{"compound": "wurtzite GaN", "space_group": "P63mc", "system": "Si on Ga's site next to a vacancy of Ga, charge 0, spin 1, about C1 symmetry, nucleus: Ga with 4 N at 1.92 to 1.95 Å, 1.92 Å from the atom with the most spin", "method": "DD-PBE0 on HSE06 geometries", "remark": "the ground state is unsure; the isotropic part lacks core polarization", "gallium-69 contact hyperfine constant [MHz]": -49.1, "Ga-69 dipolar hyperfine constant A_dip (A∥ = A_iso + 2A_dip) [MHz]": 0.42}